low-density amorphous InGaZnO4 (mass density 5.24 g/cm³) containing an F_i defect, at a site where it rests at charge -1 as a fluoride ion, with F bonded to Ga at 2.18 Å, In at 2.20 Å, In at 2.33 Å, Fermi level at the conduction band minimum, against ½F2
functional: DD-PBE0
remark: a learned potential made the glass; not checked against measurements; one site in one model
formation energy in charge state -1: -3.32 eV

aqueous conversion of [Sb(NH2OH)(OH)3] (seesaw, singlet, ligand bound by 1 amine N, protonated at O on N) to [Sb(NH2O)(OH)2] (trigonal pyramidal, singlet, ligand bound by 1 O on N), balanced by liquid water; ligand, in any protonation state: hydroxylamine
functional: r²SCAN-D4/SMD//B3LYP-D4 with no outer waters
remark: not checked against measurements
standard-state Gibbs free energy change (25 °C): 3.7 kJ/mol

IrO3 on Ir(111)
functional: rev-vdW-DF2
zero-point energy change on adsorption (ΔZPE): 0.04 eV
net adsorbate charge (Bader partitioning of the electron density): -0.67 e
adsorption-induced work function change at a coverage of one adsorbate per 1.03 nm²: 0.20 eV
top harmonic vibrational frequency of the adsorbed species: 911 1/cm

EI fragmentation LaCl + e⁻ → Cl⁺ + La + 2e⁻ in the gas phase
functional: r²SCAN-D4//ωB97X-D3(BJ)
remark: not checked against measurements; includes a large, rough spin-orbit shift; a ground state's spin is unsure; an atom's spin-orbit lowering may be too small
thermochemical reaction threshold ΔE(0 K): 18.14 eV

H transfer from adsorbed SiH2 to the Ni/Si-terminated NiSi(010) surface (unit cell with b < a < c) to give SiH* and H*
functional: optB88-vdW//rev-vdW-DF2
remark: the same calculation in rev-vdW-DF2 missed its lab check; the saddle has no imaginary mode on a rigid slab
transition-state energy relative to the adsorbed reactant: 0.17 eV

HfO2(-111) (monoclinic, hydroxylated, 2.3 terminal OH nm⁻² + 2.3 bridging OH nm⁻²), C atom (bonded to 2 N, and to Hf of the surface) of intact adsorbed 1,3-dimethylimidazol-2-ylidene, coverage 0.76 per nm²
functional: r²SCAN on r²SCAN+rVV10 geometries
ground-state Bader charge of C: 0.72 e
Bader atomic charge q(C) in the core-hole final state, hole charge counted: -0.08 e
change in adsorbate Bader electron population from the ground state to the core-hole state (overestimates electron transfer): 0.18

bare W(110), reaction [C5H7O2]* + AlMe2(OiPr) → Me* + [C5H7O2]AlMe(OiPr)* (AlMe2(OiPr) = isopropoxodimethylaluminium) at a full inhibitor layer of acetylacetone (enol) (bound by Hacac → C5H7O2* + ½ H2; 2.7 per nm²), 1.48 nm² cell
functional: optB88-vdW//r²SCAN+rVV10
remark: not checked against measurements
reaction energy to the adsorbed products, relative to the separated reactants: -0.41 eV

Si-I, nitrogen-vacancy complex, net spin 0 μB at charge +1 and 1 μB at charge 0
functional: r²SCAN
remark: the carrier changes its orbital on the way; a real capture probably passes through an excited state; from an extrapolated curve; such barriers missed their lab check, and real ones can be far lower
classical electron capture barrier at charge +1 from the configuration coordinate diagram: 0.80 eV

gas-phase dissociation Nb(NtBu)Br⁺ → NbBr⁺ + NtBu
functional: ωB97M-V//ωB97X-D3(BJ)
remark: not checked against measurements
ΔE of dissociation at 0 K: 5.64 eV

gas-phase reaction ZnMe(NMe2) → ZnMe + NMe2
functional: a collision-limit estimate on ωB97M(2)//PBE0-D3(BJ)
remark: not checked against measurements
log10(k∞,max/s⁻¹) at 200 °C: -14.7
log10(k∞,max/s⁻¹) at 300 °C: -8.9
log10(k∞,max/s⁻¹) at 400 °C: -4.8

polar orthorhombic (Pca21) HfO2 with Al on 6.25% of the cation sites and compensating vacancies on 1.56% of the O sites, clamped to the polar phase's (111) plane at +3% biaxial strain, in its own lowest orientation, one quasi-random Hf30Al2O63 cell
functional: r²SCAN+rVV10
remark: not checked against measurements; the best-oriented polar phase is strongly distorted
ΔE relative to the m-phase film: 41.9 meV per formula unit

the gas-phase reaction GeH3(NEtMe) → GeH4 + MeN=CHMe
functional: PBE0-D3(BJ)
remark: not checked against measurements
ΔH_298K for the reaction: 72.5 kJ/mol
reaction entropy at a temperature of 298 K and a pressure of 1 bar: 140 J/(mol K)

amorphous phase of In-Ga-Zn-O with 3:2:1 cation stoichiometry, O atom (of those within 4 Å) whose 1s level changes most at an O vacancy (charge +2)
functional: LAK on r²SCAN geometries
remark: such values missed their lab check; a learned potential made the glass; some sites include a lasting rearrangement of the glass
site-averaged magnitude of C_Q for ¹⁷O (8 sites): 3.69 MHz
unsigned ¹⁷O QCC (C_Q), min. over 8 sites: 1.91 MHz
max abs(C_Q) of ¹⁷O over 8 sites: 5.08 MHz
standard deviation (1σ) of the magnitude of the ¹⁷O quadrupolar coupling constant C_Q over 8 sites: 1.17 MHz

the reaction Al(Me-amd)(C2H5)2* → Al(C2H5)2* + Me-amd* on Al-terminated RuAl(100), Me-amd: N,N'-dimethylacetamidinate
functional: harmonic transition-state theory on rev-vdW-DF2
remark: this method missed its lab check on barriers
lg(k_fwd/s⁻¹) at 200 °C: 6.7
lg(k_fwd/s⁻¹) at 300 °C: 7.9
lg(k_fwd/s⁻¹) at 400 °C: 8.7
300 °C reverse rate constant per site at unit coverages, log10(k/s⁻¹): 7.3
log10 of the reaction probability per gas-surface collision at 300 °C: 0.0

the reaction RuCl2(CO)3(g) + CH3OH(g) → Ru(s) + HCHO(g) + 3 CO(g) + 2 HCl(g)
functional: optB88-vdW//rev-vdW-DF2
remark: this method missed its lab check, putting depositions too far uphill
electronic contribution to the reaction energy: 3.40 eV
ΔG at 200 °C with each gas at 1 bar: 0.38 eV
ΔG at 300 °C with each gas at 1 bar: -0.15 eV
ΔG at 400 °C with each gas at 1 bar: -0.69 eV

Mo(110) (clean surface), hexanethiol adsorbed, 1.12 nm² cell
functional: r²SCAN+rVV10
molecular E_ads, negative for exothermic adsorption: -2.26 eV